Crystal & Symmetry & Case & Functional & Result \\
\hline
In4Al3As4Bi3 & R3m & on the lattice of In4Al3As4Sb3 & DFT-r2SCAN & mean distance to the nearest neighbour 2.597 Å; mean distance from the Bi site to its 4 nearest neighbours 2.760 Å \\
β-TaNO & - & +2.25% shear strain between [001] and [010] & DFT-HSE06 & mean distance to the nearest neighbour 2.021 Å; shortest distance from Ta to its first shell of neighbours 2.003 Å; longest distance from Ta to its first shell of neighbours 2.189 Å \\
ZrTi5Ga2O2 & Amm2 & on the lattice of Hf5ZrGa2O2 & DFT-r2SCAN & mean distance to the nearest neighbour 2.321 Å; mean distance from the Ti site to its 2 nearest neighbours 2.200 Å \\
ordered AlAs$_{0.5}$Sb$_{0.5}$ & R3m, no. 160 & on the lattice of Ga2AsSb & DFT-r2SCAN & mean distance to the nearest neighbour 2.519 Å; mean distance from the Al site to its 4 nearest neighbours 2.561 Å \\
Ba$_{3}$SrNb$_{2}$O$_{9}$ & P$\bar{3}$m1, no. 164 & +6.75% shear strain between [0001] and [11-20] & DFT-r2SCAN & mean distance to the nearest neighbour 2.150 Å; shortest distance from Nb to its first shell of neighbours 1.875 Å; longest distance from Nb to its first shell of neighbours 1.912 Å \\
CdZn4O5 & I4/mmm & +2% biaxial strain in the (001) plane, other dimensions held & DFT-HSE06 & mean distance to the nearest neighbour 2.100 Å; shortest distance from Zn to its first shell of neighbours 2.055 Å; longest distance from Zn to its first shell of neighbours 2.323 Å \\
Mg3CrO6 & R3 & on the lattice of Mg3MoO6 & DFT-r2SCAN & mean distance to the nearest neighbour 1.879 Å; mean distance from the Cr site to its 6 nearest neighbours 1.874 Å \\
NaTbSe$_{2}$ & R$\bar{3}$m, no. 166 & +3% biaxial strain in the (11-20) plane, other dimensions held & DFT-PBEsol & mean distance to the nearest neighbour 2.928 Å; shortest distance from Se to its first shell of neighbours 2.876 Å; longest distance from Se to its first shell of neighbours 3.143 Å \\